DFT results

According to TASK, an S vacancy with added Cl near the interface of amorphous HfO2 on monolayer WS2 (1.5 Å into the monolayer WS2 from interface 1) (remark: one site in one model; one charge is only metastable; includes a wider rearrangement of the stack; its depth differs with its charge; the same calculation in HSE06 missed its lab check) has a transition level above valence band of monolayer WS2 (-2/-3) of 2.07 eV.